{"formula": "LuNbO4", "sg": "Cmmm", "xc": "PBE", "transverse sound velocity v_t of the polycrystalline aggregate [km/s]": 3.452, "Debye temperature derived from elastic moduli [K]": 486.6}
{"formula": "AlInCu2", "sg": "P2/m", "xc": "PBE", "transverse sound velocity v_t of the polycrystalline aggregate [km/s]": 1.661, "Debye temperature derived from elastic moduli [K]": 219.9}
{"formula": "monoclinic RhCuAl₂", "sg": "P2/m", "xc": "PBE", "transverse sound velocity v_t of the polycrystalline aggregate [km/s]": 2.956, "Debye temperature derived from elastic moduli [K]": 409.0}
{"formula": "orthorhombic SnBi₂Se₄", "sg": "Cccm", "xc": "GFN1-xTB (tight binding)", "transverse sound velocity v_t of the polycrystalline aggregate [km/s]": 2.143, "Debye temperature derived from elastic moduli [K]": 242.2}